DFT results

ScGa3Al2N6 (P-4m2), neutral N vacancy (site 2 of 3), 48-atom cell, from the pure elements / DFT (r2SCAN) / E_f 5.0 eV
orthorhombic In6NP5 (Pmm2), neutral interstitial N, 24-atom simulation cell, with respect to the elemental phases / hybrid DFT (HSE06) (remark: doubtful: it includes the strain energy of another functional's geometry) / E_f 1.9 eV
tetragonal Pd5Ag (P4/mmm), neutral vacancy on the Pd sublattice (site 3 of 3), Pd-rich limit, 54-atom supercell / DFT-PBEsol / E_f 1.5 eV
4H-BaCrO3 (P63/mmc), neutral vacancy on the O sublattice (site 2 of 2), 40-atom simulation cell, with respect to the elemental phases / hybrid DFT (HSE06) (remark: not the ground state; doubtful: it includes the strain energy of another functional's geometry) / E_f 1.3 eV